Computed values

Compound & Symmetry & Case & Functional & Remark & Result \\
\hline
m-zirconia & - & point defect $\mathrm{Ir_{Zr}}$, charge +3, spin 2, about C1 symmetry, nucleus: O with 1 Ir at 1.94 Å and 3 Zr at 2.31 to 2.76 Å, 1.94 Å from the atom with the most spin & r2SCAN on HSE06 geometries & in a test radical the isotropic part was over 25% off the all-electron value & isotropic hyperfine interaction with the oxygen-17 nucleus -11.3 MHz; electron–nuclear dipolar coupling constant T for ¹⁷O (A∥ = A$_{iso}$ + 2T) -5.86 MHz \\
monoclinic HfO2 & P21/c & Lu on Hf's site next to interstitial Cu, charge -1, spin 1/2, about C1 symmetry, nucleus: O with 1 Cu at 1.96 Å, 2 Hf at 2.07 to 2.11 Å and 1 Lu at 2.22 Å, 1.96 Å from the atom with the most spin & DD-PBE0 on HSE06 geometries & this charge is never the stable one & isotropic hyperfine interaction with the oxygen-17 nucleus -27.0 MHz; electron–nuclear dipolar coupling constant T for ¹⁷O (A∥ = A$_{iso}$ + 2T) -12.3 MHz; ¹⁷O quadrupolar coupling constant C$_{Q}$ -2.38 MHz; site spin magnetisation (Voronoi-cell integration) 0.074 electrons \\
α-alumina & - & $\mathrm{C_{O}}$–$\mathrm{Cu_{i}}$ complex, charge +1, spin 1, about C1 symmetry, nucleus: O with 4 Al at 1.85 to 2.15 Å and 1 Cu at 1.98 Å, 2.88 Å from the atom with the most spin & HSE & - & isotropic hyperfine interaction with the oxygen-17 nucleus -19.0 MHz; electron–nuclear dipolar coupling constant T for ¹⁷O (A∥ = A$_{iso}$ + 2T) -6.55 MHz; ¹⁷O quadrupolar coupling constant C$_{Q}$ 1.39 MHz; EFG asymmetry parameter η 0.22; site spin magnetisation (Voronoi-cell integration) 0.067 electrons; l = 0 projected spin population in the atom's PAW sphere 0.005 electrons \\
c-indium oxide & - & $\mathrm{N_{O}}$–$\mathrm{N_{O}}$ complex, charge +2, spin 1, about C2 symmetry, nucleus: O with 4 In at 2.10 to 2.28 Å, 3.25 Å from the atom with the most spin, mean of 2 alike & DD-PBE0 on HSE06 geometries & - & isotropic hyperfine interaction with the oxygen-17 nucleus -4.55 MHz; electron–nuclear dipolar coupling constant T for ¹⁷O (A∥ = A$_{iso}$ + 2T) -1.27 MHz; ¹⁷O quadrupolar coupling constant C$_{Q}$ -1.62 MHz; site spin magnetisation (Voronoi-cell integration) 0.014 electrons \\
hafnium silicate & I4$_{1}$/amd & point defect $\mathrm{Fe_{Hf}}$, charge 0, spin 3, about C1 symmetry, nucleus: O with 1 Si at 1.67 Å and 1 Hf at 2.14 Å, 2.8 Å from the atom with the most spin & r2SCAN on HSE06 geometries & the ground state is unsure; in a test radical the isotropic part was over 25% off the all-electron value & isotropic hyperfine interaction with the oxygen-17 nucleus -13.6 MHz; electron–nuclear dipolar coupling constant T for ¹⁷O (A∥ = A$_{iso}$ + 2T) -16.3 MHz \\
cubic yttrium oxide & - & $\mathrm{Hf_{Y}}$–$\mathrm{V_{O}}$ complex, charge 0, spin 1/2, on the Y site with 6 O at a mean 2.28 Å, about C1 symmetry, nucleus: O with 4 Y at 2.23 to 2.26 Å, 2.24 Å from the atom with the most spin & r2SCAN on HSE06 geometries & in a test radical the isotropic part was over 25% off the all-electron value & isotropic hyperfine interaction with the oxygen-17 nucleus -9.50 MHz; electron–nuclear dipolar coupling constant T for ¹⁷O (A∥ = A$_{iso}$ + 2T) -2.30 MHz \\
periclase (magnesium oxide) & - & $\mathrm{Sc_{Mg}}$–$\mathrm{V_{Mg}}$ complex, charge +1, spin 1, about C2v symmetry, nucleus: O with 6 Mg at 2.08 to 2.14 Å, 2.94 Å from the atom with the most spin, mean of 4 alike & PBEsol on HSE06 geometries & HSE06, which gave the structure, may spread the hole too far & isotropic hyperfine interaction with the oxygen-17 nucleus -0.56 MHz; electron–nuclear dipolar coupling constant T for ¹⁷O (A∥ = A$_{iso}$ + 2T) -2.87 MHz; ¹⁷O quadrupolar coupling constant C$_{Q}$ -0.65 MHz; site spin magnetisation (Voronoi-cell integration) 0.039 electrons \\
quartz-type germanium dioxide & - & point defect $\mathrm{Al_{Ge}}$, charge +1, spin 1, about C2 symmetry, nucleus: O with 2 Ge at 1.72 to 1.76 Å, 2.74 Å from the atom with the most spin, mean of 2 alike & HSE & - & isotropic hyperfine interaction with the oxygen-17 nucleus -2.20 MHz; electron–nuclear dipolar coupling constant T for ¹⁷O (A∥ = A$_{iso}$ + 2T) -3.89 MHz; ¹⁷O quadrupolar coupling constant C$_{Q}$ -7.52 MHz; EFG asymmetry parameter η 0.44; site spin magnetisation (Voronoi-cell integration) 0.040 electrons; l = 0 projected spin population in the atom's PAW sphere 0.001 electrons \\